Simulation summary

Formula & System & Theory & Remark & Total electron-impact ionization cross section at 50 eV [Å²] & Total electron-impact ionization cross section at 70 eV [Å²] & Total electron-impact ionization cross section at 100 eV [Å²] & Total electron-impact ionization cross section at 200 eV [Å²] & Total electron-impact ionization cross section at 500 eV [Å²] & Total electron-impact ionization cross section at 1000 eV [Å²] \\
\hline
gaseous SiCpH2 & name: (cyclopentadienyl)dihydridosilicon & binary-encounter-Bethe (BEB) theory on Hartree-Fock orbitals with an ωB97M-V threshold & not checked against measurements & 14.5 & 15.0 & 14.4 & 11.1 & 6.39 & 3.84 \\
gaseous Al(OAc)2 & name: bis(acetato)aluminium & binary-encounter-Bethe (BEB) theory on Hartree-Fock orbitals with an ωB97M-V threshold & not checked against measurements & 14.0 & 15.4 & 15.6 & 13.0 & 7.97 & 4.92 \\
gaseous Zr(NMe2)4 & name: tetrakis(dimethylamido)zirconium (TDMAZ) & binary-encounter-Bethe (BEB) theory on Hartree-Fock orbitals with an ωB97M-V threshold & not checked against measurements; Hartree-Fock's electronic state may differ from DFT's & 33.7 & 35.9 & 35.1 & 27.9 & 16.4 & 9.97 \\
gaseous Hf(NMe2)2(OH)2 & name: bis(dimethylamido)dihydroxohafnium & binary-encounter-Bethe (BEB) theory on Hartree-Fock orbitals with an ωB97M-V threshold & not checked against measurements; Hartree-Fock's electronic state may differ from DFT's & 21.2 & 22.9 & 22.7 & 18.5 & 11.1 & 6.75 \\
gaseous Bi(OMe) & name: methoxobismuth & binary-encounter-Bethe (BEB) theory on Hartree-Fock orbitals with an ωB97M-V threshold & not checked against measurements & 8.90 & 9.12 & 8.67 & 6.70 & 3.86 & 2.32 \\
gaseous Ti(NEtMe)3 & name: tris(ethylmethylamido)titanium & binary-encounter-Bethe (BEB) theory on Hartree-Fock orbitals with an ωB97M-V threshold & not checked against measurements; Hartree-Fock's electronic state may differ from DFT's & 32.5 & 34.7 & 33.9 & 27.1 & 16.0 & 9.72 \\
gaseous Ga(allyl)2 & name: bis(allyl)gallium & binary-encounter-Bethe (BEB) theory on Hartree-Fock orbitals with an ωB97M-V threshold & not checked against measurements & 17.5 & 18.3 & 17.7 & 14.0 & 8.29 & 5.09 \\
gaseous Rh(thd)(CO) & name: carbonyl(2,2,6,6-tetramethyl-3,5-heptanedionato)rhodium & binary-encounter-Bethe (BEB) theory on Hartree-Fock orbitals with an ωB97M-V threshold & not checked against measurements; Hartree-Fock's electronic state may differ from DFT's & 33.7 & 36.6 & 36.4 & 29.8 & 17.9 & 11.0 \\